## the reaction HCO* → CO* + H* on Ru(0001)
RPBE//rev-vdW-DF2 results
remark: no saddle, as the path falls straight to the products
maximum energy along the proposed reaction path, relative to the adsorbed reactant: 0.00 eV

## Al(CH3)2Cl* → Al(CH3)2* + Cl* on Mo(321)
rev-vdW-DF2 results
remark: this method missed its lab check; it probably has a faster way to split; no saddle, as the path falls straight to the products; the top lies below the separated reactants or products
maximum energy along the proposed reaction path, relative to the adsorbed reactant: -0.08 eV
Ea,app along the proposed path (gas-phase reactant as reference): -2.83 eV